r2SCAN meta-GGA gives Au3In2Bi intermetallic (R-3m, no. 166) a magnetic moment of 0.00 μ_B/atom.
GGA-PBE predicts that Ti6BiSb (Pm-3) has a cell volume per atom of 18.2 Å³/atom.
r2SCAN+rVV10 gives Na7Sb6S13 (R-3, no. 148) a calculated density of 3.66 g/cc, an E_coh of 3.26 eV atom⁻¹ and a DOS at E_F of 0.312 per eV per atom.
r2SCAN meta-GGA gives barium bismuth actinium oxide (Ba2BiAcO6) (C2/m, no. 12) a cell volume per atom of 17.7 Å³/atom.
r2SCAN+rVV10 gives cesium calcium iron telluride (CsCaFeTe3) (Cmcm, no. 63) a magnetic moment of 0.00 μ_B/atom.
PBEsol+DMFT at 600 K with J = 0.32 eV predicts that LiV2O4 (Fd-3m) (j: 0.32, double counting: following, kelvin: 600) has a magnetic-ion contribution to the states at the poorer edge of the DMFT gap (0 if there is no gap or a wide band sets it) of 0.0 %.
r2SCAN meta-GGA predicts that HfOsPtSi (C2/m) has a calculated density of 15.75 g/cc, an energy above the convex hull of competing phases of 55 meV per atom, an E_coh of 7.05 eV atom⁻¹ and a DOS at E_F of 0.60 per eV per atom.
r2SCAN meta-GGA predicts that C15 EuPt2 has a calculated E_g of 0.00 eV.
r2SCAN+U predicts that strontium iron oxide (SrFe2O4) (Pmna, no. 53) has an enthalpy of formation of -2.07 eV atom⁻¹.
r2SCAN meta-GGA gives La2V2O3Se2 (I4/mmm) a calculated density of 6.29 g/cc, an energy above the convex hull of competing phases of -4 meV per atom and an E_coh of 6.05 eV atom⁻¹.
r2SCAN+D4 predicts that SbCl3F2 (I4, no. 79) has an enthalpy of formation of -1.52 eV atom⁻¹.
r2SCAN+U gives Mn4NF5 (P1, no. 1) a calculated density of 3.52 g/cc and an energy above the convex hull of competing phases of 140 meV per atom.
r2SCAN meta-GGA predicts that strontium calcium palladium germanide (SrCaPd2Ge2) (P21, no. 4) has a cell volume per atom of 23.4 Å³/atom.
r2SCAN meta-GGA gives gadolinium bismuth fluoride (GdBiF6) (Pmc21, no. 26) a calculated density of 7.68 g/cc, an energy above the convex hull of competing phases of 3 meV per atom and an E_coh of 4.96 eV atom⁻¹.
r2SCAN+U gives lithium manganese tantalum oxide (LiMnTaO4) (Imma, no. 74) a cell volume per atom of 11.6 Å³/atom.
GGA-PBE predicts that Nd3Ta2N6 (I4/mmm) has an incompressibility of 169 GPa.